DFT results

formula, symmetry, case, functional, remark, result
IrO2, P42/mnm, "P migration by the interstitial mechanism, in the slowest direction, within the (001) plane", r²SCAN+rVV10 + harmonic transition-state theory on rescaled r²SCAN geometries and vibrations, "not checked against measurements; one saddle of the network is mostly a move of host atoms, with an assumed prefactor; most of the impurity would be trapped at vacancies, so a measured diffusivity would be lower; reaching this path from the most stable site may cost more", common logarithm of the diffusion constant in m² s⁻¹ at 100 °C -45.7; common logarithm of the diffusion constant in m² s⁻¹ at 400 °C -28.1; common logarithm of the diffusion constant in m² s⁻¹ at 800 °C -19.8; Arrhenius activation energy Ea of diffusion at 400 °C 2.94 eV; log10 of the diffusion pre-exponential factor D0 (m²/s) at 400 °C -6.0
MoO₂I₂ adsorbed on Mo(321) with an B precoverage of 16.2 nm⁻², -, 1.11 nm² surface supercell, rev-vdW-DF2, it may split as it lands; the search may have missed a lower arrangement of the layer, net adsorbate charge (Bader partitioning of the electron density) -1.68 e; adsorbate-induced work function change 0.47 eV; highest adsorbate normal-mode frequency (harmonic approximation) 698 cm^-1
amorphous InGaZnO_x (In/Ga/Zn molar ratio 2/3/1), -, "In atom (bonded to 6 O; 2.62 Å from the defect) at interstitial H (charge -1; as a hydroxyl; nearest metals In at 2.6 Å, In at 2.7 Å, In at 2.7 Å, In at 2.8 Å and In at 2.9 Å)", LAK on r²SCAN geometries, "such values missed their lab check, which had only other elements; a learned potential made the glass; it may ionize in a larger cell; metals trap two of the electrons, and in HSE06 such forms are almost never as stable as charge +1; includes a lasting rearrangement of the glass", ¹¹⁵In NMR quadrupolar coupling parameter C_Q 150 MHz
freestanding rutile-type TiO₂ (P42/mnm) nanosheet with (110) faces and a thickness of 6 cation layers, -, "2×1 in-plane supercell, bare slab, 2 Ga replacing Ti plus 1 O vacancy in a 38 Å² cell, dopants in the topmost cation layer", PBEsol on r²SCAN+rVV10 geometries, the same calculation in r2SCAN+rVV10 missed its lab check, "Ga segregation energy relative to the film center, negative when favorable -0.274 eV per Ga"
bare RuAl(110), -, "ordered monolayer of the thiol C18H38S (R-SH → RS* + ½ H2, R = octadecyl), 3.19 molecules per nm², 2 per cell", rev-vdW-DF2, this kind of calculation missed its lab check; r2SCAN+rVV10's magnetism here may be an artefact; such changes were mostly too negative, work function shift ΔΦ on coating -1.04 eV
ScAl, Pm3̄m, "Na diffusion by exchange with a vacancy, Al-substitutional, in a pair with V_Al, rich limits at Δμi = 0 or zero vacancy formation energy, whichever is reached first, without other compounds", DFT-r2SCAN, "this method missed its lab check; the whole cell distorts, so it may depend on the cell's size; an upper bound; diffusion in real samples may be far faster", Sc-rich activation energy for diffusion via equilibrium vacancies 3.38 eV; Al-rich activation energy for diffusion via equilibrium vacancies 4.37 eV
β-Si3N4(0001) with 6.0 NH2 and 6.0 NH per nm², -, "band of the Si-N stretch of NH2 bonded to Hf and Si (one mode per cell) at the reacting site after the step N-H* + Hf(NMe2)4 → N-Hf(NMe2)3* + HNMe2, 1.5 nm² cell", DFT-PBEsol, "not checked against measurements; the product may have lower forms; rough, from few k-points", "infrared intensity per cell, sum of the two in-plane polarizations 17 km/mol"
[Rh(H₂O)₆]³⁺(aq) + C₂H₇NO(aq) ⇌ [Rh(C₂H₇NO)(H₂O)₄]³⁺(aq) + 2 H₂O, -, "ligand, in any protonation state: ethanolamine", r²SCAN-D4/SMD//B3LYP-D4 with no outer waters, the same calculation in ωB97M-V/SMD missed its lab check; the method's mean absolute error on like measurements is 10.1 log units; a structure keeps a stray imaginary mode, log₁₀ K_bind (25 °C) 18.8